First-principles data

r2SCAN gives cleavage on the (010) plane of ZrSi2 in Cmcm (C49 structure, axes c < a < b, cut between atomic planes 1.53 Å apart, with Si outermost on both sides) (remark: not checked against measurements) a rigid work of separation (both faces together, unrelaxed) of 3.91 J/m², a peak traction (in rigid separation) of 29.2 GPa, an opening at the peak traction of 0.6 Å and a rigid work of separation per broken bond of 0.55 eV.
r2SCAN gives cleavage on the (101) plane of Ga2O3 in C2/m (β-gallia-type structure, axes b < c < a, β = 104°, a corrugated cut whose sides interlock by 1.27 Å, with Ga outermost on both sides) (remark: not checked against measurements; this cut was chosen for its relaxed work, and a flat one may break fewer bonds) a rigid work of separation (both faces together, unrelaxed) of 5.74 J/m², a peak traction (in rigid separation) of 44.8 GPa, an opening at the peak traction of 0.45 Å and a rigid work of separation per broken bond of 2.69 eV.